Calculated properties

Co at the grain boundary of a Σ3 (112)[1-10] symmetric tilt bicrystal of fcc Ir, substituting for Ir, 1.38 solute atoms per nm² | r2SCAN + Landauer transport (remark: this method missed its lab check on pure metals' clean boundaries; what a magnetic solute adds depends strongly on the functional; may not be converged) | RA_doped − RA_clean 0.057 fΩ m² | area-normalized resistance 0.632 fΩ m² | mean electron reflection probability 55.7 % | Landauer conductance per unit area 0.8827 ×10¹⁵ S/m²
C at the Σ5 (310)[001] symmetric tilt grain boundary in bcc W, interstitial, 6.3 solute atoms per nm² | r2SCAN + Landauer transport (remark: this method missed its lab check on pure metals' clean boundaries; the solute changed the boundary's structure; may not be converged) | RA_doped − RA_clean 1.17 fΩ m² | area-normalized resistance 2.30 fΩ m² | mean electron reflection probability 66.7 % | Landauer conductance per unit area 0.2898 ×10¹⁵ S/m²